DFT results

Task: estimate the r2SCAN meta-GGA result for a complex of an O vacancy and 2 substitutional Al (replacing 2 neighboring Hf) close to the amorphous HfO₂/amorphous In₂O₃ interface (depth in a-HfO₂ = 1.0 Å, relative to interface 1) (remark: one site in one model; a metastable level in HSE06; the same calculation in HSE06 missed its lab check).
Answer: Fermi level above the amorphous In₂O₃ VBM at which charge states +2 and +1 have equal formation energy 0.43 eV and Fermi level above the amorphous In₂O₃ VBM at which charge states +1 and 0 have equal formation energy 0.36 eV